Computed values

DFT-r2SCAN predicts that a (211)-oriented CsCl-type HgLi surface (Pm$\bar{3}$m, #221) has a work function of 3.38 eV.
DFT-r2SCAN predicts that a (211)-oriented Co$_{4}$Ge$_{7}$Sc$_{4}$ surface (I4/mmm, #139) has a work function of 3.90 eV.
DFT-r2SCAN gives the (11-1) surface of Pd3B (C2/m) a work function of 4.63 eV.
DFT-r2SCAN gives a (301)-oriented Mo$_{5}$W$_{4}$ surface (I4/mmm, #139) a work function of 4.65 eV.
DFT-r2SCAN predicts that a (201)-oriented Hf$_{3}$N$_{2}$Ta surface (Cmcm, #63) has a work function of 3.36 eV.
DFT-r2SCAN predicts that a (21$\bar{3}$0)-oriented AlNZr$_{2}$ MAX phase surface has a work function of 3.09 eV.
DFT-r2SCAN gives a (010)-oriented Ag$_{2}$RuSc$_{8}$ surface (C2/m, #12) a work function of 3.42 eV.
DFT-r2SCAN gives the (20-1) surface of Mg3ZnGa3 (C2/m) a work function of 3.83 eV.
DFT-r2SCAN predicts that a (110)-oriented GeMoSi surface (I4mm, #107) has a work function of 4.13 eV.
DFT-r2SCAN gives a (113)-oriented In$_{8}$IrLi$_{2}$ surface (P4/mmm, #123) a work function of 4.05 eV.
DFT-r2SCAN predicts that a (041)-oriented Ni$_{2}$Sc$_{3}$Si$_{3}$ surface (Cmcm, #63) (no spin) has a work function of 3.49 eV.
DFT-r2SCAN gives the (401) surface of Ti5Sn2 (C2/m) a work function of 4.08 eV.
DFT-r2SCAN predicts that a (111)-oriented HoTl surface (Pm$\bar{3}$m, #221) has a work function of 3.67 eV.
DFT-r2SCAN gives a (111)-oriented HfW surface (Pm$\bar{3}$m, #221) a work function of 3.95 eV.
DFT-r2SCAN predicts that the (311) surface of Ca5Rh2 (C2/c) has a work function of 2.67 eV.
DFT-r2SCAN gives a (31$\bar{1}$)-oriented C$_{3}$Ti$_{2}$Zr$_{2}$ surface (C2/m, #12) a work function of 3.56 eV.
r2SCAN+rVV10 gives a (01$\bar{1}$2)-oriented BiSc$_{3}$Te$_{2}$ surface (R$\bar{3}$m, #166) a work function of 3.85 eV.
DFT-r2SCAN predicts that the (101) surface of Sc3Te2Se2 (C2/m) has a work function of 3.91 eV.
DFT-r2SCAN predicts that a (211)-oriented In$_{4}$IrSr surface (Pmma, #51) has a work function of 3.86 eV.
DFT-r2SCAN gives a (11$\bar{2}$0)-oriented HfNi$_{2}$Sb surface (P6$_{3}$/mmc, #194) (no spin) a work function of 4.40 eV.
DFT-r2SCAN gives a (10$\bar{1}$4)-oriented PuNi3-type Ir$_{3}$Y surface a work function of 3.67 eV.
DFT-r2SCAN predicts that a (101)-oriented Fe$_{8}$Si surface (I4/mmm, #139) has a work function of 4.00 eV.
DFT-r2SCAN predicts that a (032)-oriented Fe$_{13}$Si$_{2}$ surface (P$\bar{1}$, #2) has a work function of 4.74 eV.
DFT-PBEsol gives a (211)-oriented AlSn$_{2}$Zr$_{5}$ surface (I4/mcm, #140) a work function of 3.43 eV.